Relaxed structures from a DFT study of a Ga vacancy near the interface of pseudomorphic Al0.5Ga0.5N on GaN(0001)

They can include metastable forms and reference structures, such as a clean host or a free molecule. Learned potentials proposed many of the starting structures, and made any amorphous part.

A periodic cell (Al80Ga239N320, net moment 3 μB), relaxed in HSE06:
639
Lattice="12.7344 11.0283 0 -12.7344 11.0283 0 0 0 25.6158" pbc="T T T"
N -0.003 1.84 0.729
N -4.778 4.593 0.682
N -1.592 4.597 0.727
N 1.586 4.597 0.683
N 4.776 4.599 0.731
N -6.369 7.348 0.683
N -3.182 7.353 0.727
N -0.004 7.352 0.683
N 3.184 7.355 0.727
N 6.364 7.353 0.683
N -11.145 10.109 0.733
N -7.963 10.098 0.678
N -4.773 10.109 0.731
N -1.594 10.108 0.683
N 1.593 10.111 0.727
N 4.772 10.109 0.682
N 7.959 10.111 0.727
N 11.138 10.108 0.684
N -9.563 12.87 0.678
N -6.361 12.871 0.717
N -3.184 12.866 0.683
N 0.002 12.867 0.727
N 3.181 12.865 0.682
N 6.368 12.868 0.727
N 9.546 12.865 0.683
N -4.777 15.625 0.683
N -1.591 15.624 0.726
N 1.588 15.621 0.683
N 4.776 15.624 0.726
N -3.183 18.383 0.728
N -0.004 18.378 0.683
N 3.183 18.378 0.729
Ga -3.19 3.673 1.335
Ga 0.003 3.68 1.35
Ga 3.176 3.675 1.335
Ga -4.78 6.429 1.336
Ga -1.588 6.436 1.349
Ga 1.585 6.432 1.336
Ga -9.548 9.19 1.349
Ga -6.373 9.185 1.335
Ga -0.006 9.188 1.336
Ga 3.187 9.194 1.349
Ga 6.361 9.189 1.336
Ga 9.553 9.194 1.35
Ga -7.965 11.944 1.314
Ga -1.597 11.944 1.336
Ga 4.769 11.945 1.335
Ga 11.134 11.944 1.337
Ga -11.142 11.951 1.349
Ga -4.771 11.951 1.346
Ga 1.596 11.951 1.349
Ga 7.962 11.951 1.349
Ga -6.362 14.707 1.346
Ga -3.189 14.702 1.336
Ga 0.004 14.707 1.349
Ga 3.178 14.701 1.335
Ga 6.371 14.707 1.349
Ga -4.782 17.46 1.336
Ga -1.589 17.464 1.349
Ga 1.584 17.457 1.337
Ga 4.779 17.463 1.35
Ga -0.009 20.214 1.338
Ga 4.779 6.439 1.351
Ga -3.178 9.192 1.351
N -3.187 3.675 3.297
N 0 3.678 3.305
N 3.18 3.676 3.296
N -4.778 6.432 3.297
N -1.591 6.434 3.305
N 1.589 6.433 3.297
N 4.776 6.436 3.306
N -9.551 9.191 3.304
N -6.37 9.188 3.296
N -3.182 9.191 3.306
N -0.003 9.19 3.297
N 3.184 9.192 3.305
N 6.364 9.19 3.297
N 9.551 9.192 3.305
N -11.143 11.948 3.304
N -7.962 11.946 3.284
N -4.775 11.949 3.302
N -1.595 11.946 3.297
N 1.593 11.949 3.305
N 4.772 11.947 3.296
N 7.959 11.949 3.305
N 11.139 11.946 3.298
N -6.366 14.706 3.302
N -3.187 14.704 3.296
N 0 14.705 3.305
N 3.181 14.703 3.296
N 6.368 14.706 3.304
N -4.779 17.461 3.297
N -1.592 17.462 3.305
N 1.588 17.46 3.297
N 4.776 17.462 3.305
N -0.004 20.217 3.298
Ga -0.002 1.838 3.932
Ga -4.776 4.596 3.936
Ga -1.594 4.595 3.932
Ga 1.591 4.596 3.935
Ga 4.773 4.595 3.93
Ga -6.367 7.353 3.935
Ga -3.186 7.351 3.932
Ga 0 7.353 3.936
Ga 3.181 7.352 3.933
Ga 6.367 7.354 3.936
Ga -11.145 10.109 3.931
Ga -7.959 10.112 3.93
Ga -4.778 10.109 3.93
Ga -1.592 10.11 3.936
Ga 1.59 10.109 3.932
Ga 4.775 10.111 3.936
Ga 7.956 10.109 3.933
Ga 11.142 10.11 3.936
Ga -9.549 12.866 3.93
Ga -6.371 12.865 3.926
Ga -3.184 12.867 3.934
Ga -0.002 12.866 3.932
Ga 3.183 12.867 3.936
Ga 6.365 12.866 3.932
Ga 9.55 12.867 3.936
Ga -4.776 15.624 3.934
Ga -1.594 15.623 3.932
Ga 1.591 15.624 3.936
Ga 4.773 15.623 3.932
Ga -3.186 18.38 3.932
Ga -0.001 18.38 3.936
Ga 3.181 18.38 3.932
N -0.002 1.838 5.891
N -4.776 4.595 5.893
N -1.594 4.595 5.892
N 1.591 4.596 5.893
N 4.774 4.595 5.89
N -6.368 7.352 5.893
N -3.185 7.352 5.892
N -0.001 7.353 5.893
N 3.182 7.352 5.892
N 6.366 7.353 5.894
N -11.144 10.109 5.891
N -7.96 10.11 5.89
N -4.777 10.109 5.89
N -1.593 10.11 5.894
N 1.59 10.109 5.892
N 4.774 10.11 5.893
N 7.957 10.109 5.892
N 11.141 10.11 5.894
N -9.551 12.866 5.89
N -6.369 12.866 5.888
N -3.185 12.867 5.892
N -0.002 12.866 5.892
N 3.183 12.867 5.893
N 6.365 12.866 5.892
N 9.55 12.867 5.894
N -4.776 15.624 5.892
N -1.593 15.623 5.892
N 1.591 15.623 5.893
N 4.774 15.623 5.892
N -3.185 18.38 5.892
N -0.001 18.38 5.894
N 3.182 18.38 5.891
Ga -3.185 3.676 6.526
Ga -0.002 3.676 6.525
Ga 3.183 3.676 6.524
Ga -4.776 6.434 6.526
Ga -1.593 6.433 6.526
Ga 1.591 6.434 6.526
Ga 4.774 6.433 6.525
Ga -9.552 9.191 6.524
Ga -6.369 9.191 6.524
Ga -3.186 9.19 6.525
Ga -0.001 9.191 6.526
Ga 3.182 9.19 6.526
Ga 6.366 9.191 6.526
Ga 9.549 9.19 6.526
Ga -11.144 11.947 6.524
Ga -7.96 11.948 6.523
Ga -4.778 11.947 6.523
Ga -1.593 11.948 6.525
Ga 1.59 11.947 6.526
Ga 4.774 11.948 6.526
Ga 7.957 11.947 6.526
Ga 11.142 11.948 6.526
Ga -6.369 14.704 6.523
Ga -3.185 14.705 6.525
Ga -0.002 14.704 6.526
Ga 3.183 14.705 6.526
Ga 6.365 14.704 6.526
Ga -4.776 17.462 6.525
Ga -1.594 17.461 6.526
Ga 1.591 17.462 6.526
Ga 4.774 17.461 6.525
Ga -0.001 20.219 6.525
N -3.185 3.676 8.483
N -0.002 3.676 8.485
N 3.182 3.676 8.482
N -4.777 6.433 8.483
N -1.593 6.433 8.485
N 1.591 6.434 8.483
N 4.774 6.433 8.485
N -9.552 9.19 8.484
N -6.368 9.191 8.482
N -3.185 9.19 8.485
N -0.001 9.191 8.483
N 3.182 9.19 8.486
N 6.366 9.191 8.483
N 9.549 9.19 8.486
N -11.144 11.947 8.484
N -7.96 11.947 8.481
N -4.777 11.947 8.484
N -1.593 11.948 8.483
N 1.59 11.947 8.486
N 4.774 11.948 8.483
N 7.957 11.947 8.486
N 11.141 11.948 8.483
N -6.369 14.704 8.484
N -3.185 14.705 8.482
N -0.002 14.704 8.485
N 3.182 14.705 8.483
N 6.366 14.704 8.486
N -4.777 17.462 8.483
N -1.594 17.461 8.485
N 1.591 17.462 8.483
N 4.774 17.461 8.485
N -0.001 20.219 8.483
Ga -0.002 1.837 9.118
Ga -4.776 4.596 9.116
Ga -1.594 4.595 9.119
Ga 1.592 4.596 9.115
Ga 4.773 4.594 9.117
Ga -6.368 7.353 9.115
Ga -3.186 7.352 9.118
Ga 0 7.353 9.116
Ga 3.181 7.352 9.118
Ga 6.367 7.353 9.116
Ga -11.145 10.109 9.118
Ga -7.959 10.11 9.115
Ga -4.778 10.109 9.117
Ga -1.592 10.11 9.116
Ga 1.589 10.109 9.119
Ga 4.775 10.11 9.116
Ga 7.956 10.109 9.119
Ga 11.142 10.11 9.116
Ga -9.551 12.867 9.115
Ga -6.37 12.866 9.117
Ga -3.184 12.867 9.115
Ga -0.002 12.866 9.119
Ga 3.183 12.867 9.117
Ga 6.365 12.866 9.119
Ga 9.55 12.867 9.116
Ga -4.776 15.624 9.115
Ga -1.594 15.623 9.118
Ga 1.591 15.624 9.116
Ga 4.773 15.623 9.119
Ga -3.186 18.38 9.119
Ga 0 18.381 9.116
Ga 3.181 18.38 9.118
N -0.004 1.837 11.078
N -4.775 4.596 11.073
N -1.596 4.594 11.079
N 1.593 4.596 11.072
N 4.771 4.594 11.078
N -6.366 7.353 11.072
N -3.187 7.35 11.078
N 0.001 7.353 11.073
N 3.18 7.351 11.078
N 6.368 7.354 11.073
N -11.147 10.108 11.078
N -7.958 10.111 11.072
N -4.779 10.108 11.078
N -1.591 10.111 11.073
N 1.588 10.108 11.079
N 4.776 10.111 11.073
N 7.955 10.108 11.079
N 11.143 10.111 11.073
N -9.55 12.868 11.072
N -6.371 12.865 11.077
N -3.183 12.868 11.072
N -0.004 12.865 11.079
N 3.184 12.868 11.074
N 6.363 12.865 11.079
N 9.551 12.868 11.073
N -4.775 15.625 11.072
N -1.595 15.622 11.078
N 1.593 15.625 11.073
N 4.772 15.622 11.079
N -3.187 18.379 11.079
N 0.001 18.381 11.073
N 3.18 18.379 11.078
Ga -3.187 3.675 11.716
Ga 0 3.677 11.704
Ga 3.18 3.675 11.715
Ga -4.779 6.432 11.716
Ga -1.591 6.434 11.705
Ga 1.588 6.432 11.716
Ga 4.776 6.435 11.704
Ga -9.55 9.191 11.704
Ga -6.371 9.189 11.715
Ga -3.183 9.191 11.704
Ga -0.004 9.189 11.716
Ga 3.184 9.192 11.705
Ga 6.363 9.189 11.716
Ga 9.551 9.191 11.705
Ga -11.142 11.949 11.704
Ga -7.963 11.946 11.714
Ga -4.775 11.948 11.704
Ga -1.595 11.946 11.715
Ga 1.592 11.949 11.705
Ga 4.772 11.946 11.716
Ga 7.959 11.949 11.706
Ga 11.139 11.946 11.716
Ga -6.367 14.706 11.704
Ga -3.187 14.703 11.715
Ga 0 14.706 11.705
Ga 3.18 14.703 11.716
Ga 6.368 14.706 11.706
Ga -4.779 17.46 11.715
Ga -1.591 17.463 11.705
Ga 1.588 17.46 11.716
Ga 4.776 17.462 11.704
Ga -0.004 20.217 11.715
N -3.215 3.659 13.684
N 0.03 3.694 13.659
N 3.152 3.659 13.682
N -4.806 6.416 13.683
N 1.561 6.416 13.683
N -1.562 6.451 13.66
N 4.805 6.452 13.658
N -9.521 9.208 13.659
N -6.398 9.173 13.682
N -3.153 9.207 13.658
N -0.031 9.173 13.683
N 3.213 9.209 13.66
N 6.336 9.174 13.683
N 9.58 9.209 13.66
N -7.99 11.93 13.682
N -1.622 11.93 13.683
N 4.744 11.931 13.684
N 11.111 11.93 13.683
N -11.113 11.966 13.658
N -4.745 11.965 13.658
N 1.622 11.966 13.66
N 7.989 11.966 13.66
N -6.337 14.723 13.658
N -3.214 14.687 13.682
N 0.03 14.722 13.66
N 3.153 14.688 13.684
N 6.397 14.723 13.66
N -4.807 17.445 13.682
N 1.56 17.444 13.683
N -1.562 17.479 13.66
N 4.805 17.479 13.659
N -0.032 20.201 13.682
Ga 0.001 1.84 14.277
Al -4.777 4.595 14.265
Ga -1.59 4.597 14.279
Al 1.589 4.595 14.263
Ga 4.777 4.598 14.274
Al -6.369 7.351 14.264
Ga -3.182 7.354 14.278
Al -0.002 7.352 14.265
Ga 3.185 7.354 14.277
Al 6.365 7.353 14.264
Ga -11.142 10.11 14.274
Al -7.961 10.109 14.262
Ga -4.773 10.11 14.274
Al -1.593 10.109 14.264
Ga 1.593 10.111 14.278
Al 4.773 10.109 14.265
Ga 7.96 10.112 14.278
Al 11.14 10.109 14.264
Al -9.553 12.866 14.262
Ga -6.365 12.868 14.275
Al -3.185 12.866 14.263
Ga 0.002 12.868 14.278
Al 3.182 12.866 14.265
Ga 6.369 12.869 14.278
Al 9.549 12.866 14.265
Al -4.777 15.624 14.263
Ga -1.59 15.625 14.278
Al 1.59 15.623 14.265
Ga 4.777 15.626 14.279
Ga -3.182 18.383 14.278
Al -0.002 18.38 14.264
Ga 3.185 18.381 14.277
N 0.027 1.855 16.234
N -4.808 4.577 16.162
N -1.563 4.611 16.237
N 1.558 4.577 16.159
N 4.804 4.615 16.231
N -6.4 7.333 16.159
N -0.033 7.334 16.161
N 6.334 7.335 16.16
N -3.155 7.368 16.236
N 3.211 7.37 16.236
N -11.117 10.125 16.231
N -7.992 10.091 16.16
N -4.745 10.125 16.231
N -1.624 10.091 16.16
N 1.62 10.127 16.236
N 4.742 10.092 16.161
N 7.987 10.127 16.236
N 11.109 10.091 16.161
N -9.583 12.848 16.16
N -3.215 12.849 16.159
N 3.151 12.849 16.161
N 9.518 12.848 16.161
N -6.338 12.884 16.234
N 0.029 12.884 16.236
N 6.395 12.884 16.237
N -4.807 15.606 16.159
N -1.564 15.64 16.236
N 1.558 15.605 16.161
N 4.803 15.642 16.237
N -3.156 18.398 16.236
N -0.034 18.362 16.161
N 3.211 18.397 16.235
Ga -3.193 3.671 16.805
Al 0.006 3.679 16.802
Ga 3.175 3.674 16.799
Ga -4.785 6.428 16.805
Al -1.586 6.436 16.801
Ga 1.582 6.428 16.805
Al 4.78 6.438 16.799
Al -9.549 9.193 16.795
Ga -6.374 9.184 16.799
Al -3.177 9.193 16.799
Ga -0.009 9.185 16.804
Al 3.188 9.194 16.8
Ga 6.357 9.186 16.804
Al 9.555 9.194 16.8
Al -11.14 11.949 16.795
Ga -7.967 11.943 16.798
Al -4.768 11.949 16.794
Ga -1.601 11.942 16.804
Ga 4.766 11.943 16.805
Ga 11.133 11.943 16.805
Al 1.597 11.951 16.8
Al 7.963 11.952 16.8
Al -6.362 14.711 16.794
Ga -3.194 14.699 16.805
Al 0.004 14.708 16.8
Ga 3.174 14.7 16.805
Al 6.372 14.709 16.801
Ga -4.785 17.458 16.804
Al -1.588 17.465 16.8
Ga 1.582 17.457 16.805
Al 4.78 17.466 16.802
Ga -0.011 20.213 16.804
N 0.037 3.693 18.697
N -1.556 6.452 18.695
N 4.809 6.456 18.694
N -9.522 9.213 18.686
N -3.147 9.209 18.694
N 3.217 9.212 18.695
N 9.583 9.211 18.694
N -11.109 11.962 18.686
N -4.738 11.963 18.686
N 1.626 11.968 18.695
N 7.992 11.969 18.695
N -6.335 14.729 18.686
N 0.033 14.725 18.695
N 6.4 14.726 18.696
N -1.56 17.481 18.695
N 4.808 17.486 18.697
N -3.215 3.659 18.765
N 3.156 3.661 18.755
N -4.807 6.416 18.765
N 1.561 6.414 18.764
N -6.394 9.175 18.755
N -0.03 9.172 18.764
N 6.335 9.174 18.764
N -7.986 11.932 18.767
N -1.622 11.928 18.763
N 4.743 11.931 18.764
N 11.111 11.929 18.764
N -3.218 14.685 18.765
N 3.152 14.688 18.765
N -4.808 17.445 18.763
N 1.559 17.444 18.764
N -0.034 20.2 18.764
Ga 0.011 1.839 19.336
Al -4.781 4.593 19.333
Ga -1.581 4.598 19.334
Al 1.59 4.59 19.335
Ga 4.784 4.602 19.329
Al -0.005 7.348 19.332
Al -6.373 7.354 19.335
Ga -3.174 7.356 19.333
Ga 3.191 7.359 19.333
Al 6.361 7.352 19.332
Ga -11.136 10.114 19.333
Al -7.965 10.114 19.316
Ga -4.765 10.114 19.329
Al -1.596 10.106 19.332
Ga 1.6 10.115 19.333
Al 4.769 10.108 19.332
Ga 7.966 10.116 19.333
Al 11.135 10.107 19.332
Al -9.55 12.86 19.317
Ga -6.364 12.868 19.316
Al -3.19 12.861 19.331
Ga 0.009 12.872 19.332
Al 3.178 12.865 19.333
Ga 6.375 12.873 19.334
Al 9.545 12.864 19.332
Al -4.784 15.622 19.331
Ga -1.585 15.628 19.334
Al 1.585 15.621 19.332
Ga 4.783 15.632 19.335
Ga -3.177 18.387 19.332
Al -0.008 18.377 19.332
Ga 3.19 18.391 19.336
N -4.809 4.573 21.226
N 1.556 4.585 21.228
N -6.395 7.327 21.228
N -0.035 7.334 21.226
N 6.332 7.339 21.226
N -7.999 9.895 21.178
N -1.623 10.088 21.226
N 4.739 10.092 21.226
N 11.102 10.089 21.226
N -3.198 12.844 21.226
N 3.15 12.848 21.226
N 9.51 12.847 21.225
N -9.756 12.94 21.179
N -6.131 13.003 21.23
N -4.802 15.623 21.226
N 1.554 15.599 21.225
N -0.041 18.357 21.226
N 0.015 1.85 21.299
N -1.56 4.611 21.296
N 4.805 4.628 21.294
N -3.149 7.365 21.295
N 3.212 7.376 21.295
N -11.128 10.118 21.298
N -4.733 10.119 21.294
N 1.623 10.129 21.295
N 7.987 10.13 21.295
N 0.036 12.884 21.294
N 6.395 12.886 21.295
N -1.562 15.64 21.296
N 4.805 15.643 21.296
N -3.152 18.403 21.294
N 3.201 18.387 21.299
Ga -3.193 3.67 21.863
Al 0.008 3.676 21.865
Ga 3.186 3.69 21.881
Ga -4.781 6.423 21.864
Al -1.584 6.434 21.865
Ga 1.581 6.434 21.865
Al 4.778 6.449 21.866
Al -9.581 9.182 21.886
Ga -6.354 9.186 21.881
Al -3.169 9.186 21.866
Ga -0.007 9.185 21.864
Al 3.188 9.198 21.865
Ga 6.355 9.19 21.864
Al 9.552 9.196 21.866
Al -11.164 11.926 21.886
Al -4.728 11.924 21.882
Ga -1.587 11.939 21.865
Ga 4.765 11.944 21.863
Ga 11.121 11.94 21.865
Al 1.6 11.952 21.865
Al 7.96 11.952 21.865
Ga -3.195 14.699 21.863
Al 0.004 14.706 21.865
Ga 3.173 14.7 21.863
Al 6.372 14.709 21.865
Al -6.364 14.758 21.882
Ga 1.573 17.448 21.865
Ga -4.782 17.471 21.865
Al -1.59 17.463 21.865
Al 4.779 17.469 21.865
Ga -0.023 20.206 21.866
N -3.218 3.656 23.823
N 0.035 3.696 23.762
N 3.147 3.67 23.829
N -4.807 6.41 23.824
N 1.557 6.419 23.824
N -1.556 6.453 23.761
N 4.809 6.458 23.762
N -9.529 9.201 23.77
N -6.392 9.162 23.829
N -3.146 9.209 23.762
N -0.033 9.172 23.823
N 3.218 9.213 23.761
N 6.332 9.173 23.823
N 9.583 9.212 23.761
N -1.622 11.927 23.824
N 4.741 11.929 23.823
N 11.102 11.927 23.825
N -11.123 11.962 23.771
N -4.729 11.961 23.765
N 1.628 11.968 23.761
N 7.991 11.969 23.761
N -6.333 14.739 23.765
N -3.219 14.685 23.823
N 0.033 14.723 23.761
N 3.148 14.685 23.823
N 6.402 14.725 23.761
N -4.81 17.447 23.824
N 1.552 17.438 23.825
N -1.56 17.481 23.761
N 4.809 17.482 23.762
N -0.04 20.197 23.826
N -7.994 11.928 23.98
Ga -0.005 1.843 24.394
Al -4.779 4.591 24.399
Ga -1.587 4.598 24.39
Al 1.583 4.6 24.401
Ga 4.778 4.604 24.399
Al -6.369 7.343 24.4
Ga -3.177 7.353 24.391
Al -0.005 7.352 24.399
Ga 3.188 7.359 24.391
Al 6.362 7.354 24.4
Ga -11.144 10.109 24.401
Al -7.964 10.082 24.384
Ga -4.767 10.108 24.399
Al -1.594 10.107 24.4
Ga 1.597 10.114 24.39
Al 4.771 10.109 24.399
Ga 7.962 10.114 24.39
Al 11.135 10.107 24.401
Al -9.577 12.877 24.384
Ga -6.35 12.877 24.363
Al -3.181 12.865 24.401
Ga 0.007 12.869 24.391
Al 3.18 12.865 24.398
Ga 6.371 12.87 24.39
Al 9.543 12.864 24.4
Al -4.776 15.627 24.401
Ga -1.587 15.626 24.39
Al 1.586 15.619 24.399
Ga 4.78 15.626 24.389
Ga -3.179 18.386 24.392
Al -0.007 18.376 24.4
Ga 3.184 18.374 24.394
